{"formula": "LuCuZnAl", "sg": "F-43m", "xc": "DFT-r2SCAN", "net magnetization [μB/atom]": 0.00}
{"formula": "Na2MgH4", "sg": "Cmce", "xc": "r2SCAN+rVV10", "net magnetization [μB/atom]": 0.00}
{"formula": "LuOsC", "sg": "P4/mmm", "xc": "r2SCAN+rVV10", "net magnetization [μB/atom]": 0.00}
{"formula": "ordered Cs0.5Li1.5S", "sg": "C2/m", "xc": "r2SCAN+rVV10", "net magnetization [μB/atom]": 0.00}